Simulation summary

NbNi4P2 in P4_2/mnm, No. 136 / DFT (PBEsol) / DOS within ~0.4 eV of E_F 0.676 states/eV per atom / Hill-averaged shear modulus G_H 97.61 GPa / VRH-averaged elastic modulus E 257.6 GPa / C11 351.1 GPa / C12 164.5 GPa / C13 191.6 GPa
RuFeIr6 in P4/mmm, Ni substituting for Ru, 1 in 4 / r2SCAN meta-GGA / DOS within ~0.4 eV of E_F 0.895 states/eV per atom / electron spin polarization in an energy window around E_F -2.80 % / total spin moment m_s of the cell 1.83 Bohr magnetons / largest atomic spin magnetic moment 3.316 Bohr magnetons
Cd2SeTe2Zn in P3m1, No. 156, Sb_Se (next to 3 Cd and 1 Zn), 1 out of 6 / SCAN0 / calculated maximum bandgap in the neighbourhood of the Fermi energy 1.521 eV / calculated ε(lowest unoccupied) − ε(highest occupied) 0.000 eV
Ge6SSe4Te in P3m1, No. 156, S_Se^× (site 2 of 4), relative to the pure elements, supercell of 36 atoms / HSE06 hybrid DFT / formation energy E_f 0.1 eV
S2TeZr in Pm, No. 6 / HSE06+D3(BJ) / DOS within ~0.4 eV of E_F 0.100 states/eV per atom
Zr4In2N in I41/amd / SevenNet-l3i5 (machine-learned potential) / wavenumber of the lowest-lying optical phonon at the Brillouin zone centre (negative if imaginary) 47.94 1/cm
MnSe3V in Pm, No. 6 / PBEsol+DMFT / largest long-lived d-shell local moment in the paramagnetic state 3.771 Bohr magnetons / largest instantaneous d-shell moment m_inst 3.911 Bohr magnetons
AlGa4Sb3Se3 in Pmm2, No. 25 / r2SCAN meta-GGA (remark: doubtful) / CBM effective mass 0.13 m₀
rhombohedral AlBiO3 in R3c, No. 161, Zr_Al, 1 out of 8 / r2SCAN meta-GGA / a-axis length 5.450 Å / lattice parameter c 13.61 Å / ⟨d_NN⟩ (dopant site, 6-fold coordination) 2.066 Å / per-atom volume change ΔV/V_0 4.813 %
Rh4Ni3PtGe4 in P-43m / PET-OMat-S (machine-learned potential) / Hill-averaged shear modulus G_H 54.22 GPa / VRH-averaged elastic modulus E 146.1 GPa / maximum zone-centre phonon frequency ω_max of the modelled cell 281.4 1/cm / mixing enthalpy with respect to F-43m RhPtGe and F-43m RhNiGe 9.283 meV/atom / isotropic Poisson ratio (VRH) 0.348 / longitudinal sound velocity v_l (polycrystalline) 4.870 km s⁻¹
IrAl3 in P42/mnm, (100) surface, 13.1 Å film / HSE06 hybrid DFT / calculated band gap E_g 0.0 eV
Al2NP in Pmn21, neutral N vacancy, 32-atom cell, from the pure elements / r2SCAN meta-GGA / formation energy E_f 4.5 eV
AuCZr3 in Cmcm, No. 63, Au_Zr^× (14-fold site), periodic cell with 30 atoms / DFT (PBEsol) / DOS within ~0.4 eV of E_F 0.712 states/eV per atom
NbSeSi in P4/nmm, No. 129, nanosheet, 1 layer thick / DFT-LDA (remark: doubtful: it includes the strain energy of another functional's geometry) / formation energy -0.7 eV atom⁻¹
CSi4 in Imm2, No. 44, Ga_Si (site 2 of 5), 1 out of 40 / r2SCAN+SOC (remark: doubtful: it includes the strain energy of another functional's geometry) / substitution energy 0.5 eV
ordered Ga0.375Al0.625P0.875As0.125 in R3m, No. 160, Zn_Ga (site 1 of 3), 1 out of 9 / r2SCAN meta-GGA / a-axis length 3.885 Å / lattice parameter c 76.07 Å / ⟨d_NN⟩ (dopant site, 4-fold coordination) 2.372 Å / per-atom volume change ΔV/V_0 -0.089 %
F6Li2Pb in P-31m, No. 162, (11-20) slab, 7.6 Å thin film / HSE06 hybrid DFT / calculated minimum direct band gap 2.102 eV
AlCu3Te4 in P-43m, No. 215, Ga_Al, 1 out of 4 / DFT (PBEsol) / substitution energy 0.5 eV
CuInPd2 in I4/mmm, No. 139, Cu_In^×, relative to the pure elements, supercell of 32 atoms / PET-OMat-S (machine-learned potential) / formation energy E_f 1.1 eV
ordered Mg0.2Cd0.8Se in I-4, No. 82, (100) slab, 19.1 Å thin film / BEEF-vdW (remark: doubtful: it includes the strain energy of another functional's geometry) / surface energy per unit area 0.6 J/m²
MgGa5O8 in F-43m, N substituting for O (next to 4 Ga), 6.25% N / r2SCAN meta-GGA / a-axis length 8.385 Å / ⟨d_NN⟩ (dopant site, 4-fold coordination) 1.944 Å / per-atom volume change ΔV/V_0 -1.639 %
Ba7Ca in Fm-3m, La substituting for Ca, 1 in 4 / r2SCAN meta-GGA / a-axis length 12.61 Å / ⟨d_NN⟩ (dopant site, 12-fold coordination) 4.417 Å / per-atom volume change ΔV/V_0 -1.262 %
Cs3Cl2Br in P-3m1, (11-20) surface, 9.9 Å film / DFT (PBEsol) / calculated band gap E_g 4.0 eV
ordered Hf0.25Ti0.25Zr1.5Pd in I4mm, No. 107 / HSE06 hybrid DFT / K_0 133 GPa
Mg2YSnN in P4/mmm, neutral C interstitial, 30-atom cell / HSE06 hybrid DFT / DOS within ~0.4 eV of E_F 0.066 states/eV per atom
AgCo3Ni2 in P-6m2, No. 187 / EAM (force field) / wavenumber of the lowest-lying optical phonon at the Brillouin zone centre (negative if imaginary) 45.51 1/cm
Co7Rh3 in P-6m2, No. 187, Ru_Co (site 2 of 4), with 14.3% ruthenium / PBEsol+SOC / DOS within ~0.4 eV of E_F 1.268 states/eV per atom / total spin moment m_s of the cell 11.04 Bohr magnetons / largest atomic spin magnetic moment 1.778 Bohr magnetons / maximum absolute m_orb over all atomic sites 0.092 Bohr magnetons
As4Ti4Zr3 in Immm, No. 71, Zr_i^×, relative to the pure elements, supercell of 33 atoms / OFR2 (remark: doubtful: it includes the strain energy of another functional's geometry) / formation energy E_f 2.5 eV
CuScSeSrTe2 in Cmcm, No. 63 / r2SCAN meta-GGA / hole effective mass m_h* harmonically averaged over directions 0.341 m₀
BaCuFS, thin film exposing the (100) face, approx. thickness 8 Å, Cl instead of the outermost F / HLE17 / electron affinity (EA) 3.4 eV
Co2ScTi in Fm-3m, No. 225, (110) slab, 6.4 Å thin film / MACE-MPA-0 (machine-learned potential) / surface energy per unit area 1.7 J/m²
Al3CoTa2 in R-3m, No. 166, V_Co^×, periodic cell with 24 atoms / r2SCAN meta-GGA / DOS within ~0.4 eV of E_F 0.741 states/eV per atom